| Compound | Space group | Case | Theory | Remark | Result |
|---|---|---|---|---|---|
| CdHgZn2S4 | Cm | at 3 GPa | DFT (r2SCAN) | - | lattice parameter a 14.74 Å; unit-cell edge length b 3.904 Å; cell length c 6.750 Å; ρ_calc 5.498 g/cm3; mean nearest-neighbour (NN) spacing 2.354 Å; d_min(Hg–first shell) 2.475 Å |
| K2TaNbO6 | R3m | +1.5% biaxial strain in the (0001) plane | DFT (PBE) | - | (0001) out-of-plane strain -0.671 % |
| L10 TiGa | - | - | DFT (r2SCAN) | doubtful: it includes the strain energy of another functional's geometry | ΔHf -0.53 eV atom⁻¹ |
| Sn3Si2Ge5 | R3m | - | DFT (PBE) | - | average volume per atom 26.7 A^3/atom |
| Te2SnO6 | P2_1/c | - | DFT (PBEsol) | - | mean bond length between the Sn site and its 6 nearest neighbours 2.066 Å |
| Hg3STe2 | P-3m1 | on the lattice of Cd3STe2 | WC | - | D(E) averaged from about 0.2 eV below to about 0.2 eV above EF 0.482 states/eV per atom |
| Zn3GeO4 | Cm | - | DFT (LDA) | - | computed lowest direct bandgap 0.590 eV |
| AuBiF4 | Cmmm | - | DFT (LDA) | doubtful: it includes the strain energy of another functional's geometry | ΔHf -1.63 eV atom⁻¹ |
| LaAgO2 | R-3m | - | DFT (PBEsol) | without LO-TO splitting | highest-frequency Γ mode without LO–TO splitting 578 cm⁻¹ |
| Cd4SnS3Te2 | I4mm | - | DFT (LDA) | - | D(E) averaged from about 0.2 eV below to about 0.2 eV above EF 0.186 states/eV per atom |
| ScPb2BiO6 | Fm-3m | on the lattice of ScPb2TaO6 | DFT (PBEsol) | - | mean nearest-neighbour (NN) spacing 2.188 Å; mean bond length between the Bi site and its 6 nearest neighbours 2.039 Å |
| AuAlSe2 | Pmn2_1 | - | r2SCAN+D3(BJ) | doubtful: the k-points may have missed a band edge, or a crossing of bands | average electron effective mass 0.46 m₀ |